Calculated properties

We ran HSE06-D3(BJ)//r²SCAN+rVV10 on the reaction Cl* + H* → HCl(g) (recombinative desorption) at the two atoms of the upper terrace's last dimer (Si-Cl and Si-H) on otherwise clean Si(001)-2×1 with rebonded SB steps (4.73 nm² cell) (remark: not checked against measurements; other bonds change too; the steps were kept buckled, though a level form with spins is lower in some methods) and found that its ΔE_rxn (separated products) is 2.78 eV.